Calculated properties

W2N3Br3 (space group Pm), on the lattice of W2N3I3; r2SCAN+rVV10; average distance from each atom to its closest neighbor: 2.216 Å; average Br-site bond length (first coordination sphere): 3.118 Å
Cu2Cr3SbSe8 (space group R-3m), 120° spin structure; PBEsol; average distance from each atom to its closest neighbor: 2.429 Å
Ca8Ni3Pb (space group Pm), at the lattice parameters of Ca8CuNi3; r2SCAN; average distance from each atom to its closest neighbor: 2.798 Å; mean distance between the lead site and the 2 closest atoms: 2.656 Å
Cd3SnSSe3 (space group Cm), at the lattice parameters of Pb3SnSSe3; PBEsol; average distance from each atom to its closest neighbor: 2.647 Å; mean distance between the cadmium site and the 6 closest atoms: 2.977 Å
Ti2Mo2C3N (space group R-3m), at the lattice parameters of Ti2Cr2C3N; r2SCAN; average distance from each atom to its closest neighbor: 2.064 Å; mean distance between the molybdenum site and the 6 closest atoms: 2.103 Å
Hf4TeSe3 (space group C2), +1.6% biaxial strain in the (010) plane, other dimensions held; r2SCAN; average distance from each atom to its closest neighbor: 2.755 Å; smallest first-neighbour distance of selenium: 2.733 Å; maximum distance from Se to its first-shell neighbors: 2.809 Å
Zr3Pt2NiGe3 (space group P3m1), at the lattice parameters of Ti3Pt2NiGe3; HSE06; average distance from each atom to its closest neighbor: 2.483 Å; average Zr-site bond length (first coordination sphere): 2.637 Å
LuPb (space group I4_1/amd), at the lattice parameters of UPb; PBEsol; average distance from each atom to its closest neighbor: 3.184 Å; mean distance between the lutetium site and the 12 closest atoms: 3.311 Å
W3MoS8 (space group Imm2), -3% biaxial strain in the (010) plane, other dimensions held; r2SCAN+D3(BJ); average distance from each atom to its closest neighbor: 2.383 Å; smallest first-neighbour distance of tungsten: 2.379 Å; maximum distance from W to its first-shell neighbors: 2.385 Å
L10 iron palladium (space group P4/mmm), up-up-down magnetic order; PBEsol; average distance from each atom to its closest neighbor: 2.644 Å
C8H6Cl4 (space group P-1), on the lattice of C8H6Br4; r2SCAN+D3(BJ); average distance from each atom to its closest neighbor: 1.306 Å; average Cl-site bond length (first coordination sphere): 1.776 Å
yttrium(III) selenide (Y2Se3) (space group P-3m1), under +1.5% shear between [1-100] and [0001]; PBEsol; average distance from each atom to its closest neighbor: 2.818 Å; smallest first-neighbour distance of yttrium: 2.748 Å; maximum distance from Y to its first-shell neighbors: 3.146 Å
Y5ScFe2O2 (space group Amm2), at the lattice parameters of Y5ScGa2O2; PBEsol (remark: doubtful); average distance from each atom to its closest neighbor: 2.474 Å; mean distance between the iron site and the 8 closest atoms: 2.931 Å
Cu2CdGeSe2Te2 (space group C2), -2.4% biaxial strain parallel to (010), zero out-of-plane strain; HSE06; average distance from each atom to its closest neighbor: 2.457 Å; smallest first-neighbour distance of selenium: 2.377 Å; maximum distance from Se to its first-shell neighbors: 2.644 Å
In3Ga4SbAs6 (space group Cm), +2% biaxial strain parallel to (001), zero out-of-plane strain; r2SCAN; average distance from each atom to its closest neighbor: 2.540 Å; smallest first-neighbour distance of gallium: 2.474 Å; maximum distance from Ga to its first-shell neighbors: 2.660 Å
La2Ni4CuSi3 (space group P-4m2), -1.5% biaxial strain parallel to (110), zero out-of-plane strain; r2SCAN; average distance from each atom to its closest neighbor: 2.489 Å; smallest first-neighbour distance of copper: 2.373 Å; maximum distance from Cu to its first-shell neighbors: 2.373 Å